Calculated properties

[ωB97X-D3(BJ)] the gas-phase silylation SiBr4 + SiH2Cl2 → SiHCl2SiBr3 + HBr: d(Si-Br) for the reacting bond of reactant 1 = 2.18 Å, Mayer bond order of the reacting Si-Br bond in the first reactant = 1.26, Si partial charge in the first reactant (Hirshfeld scheme) = 0.25 e, length of the hydrogen–silicon bond that reacts in the second reactant = 1.47 Å, Mayer's bond order for the reacting hydrogen-silicon bond in the second-listed reactant = 0.94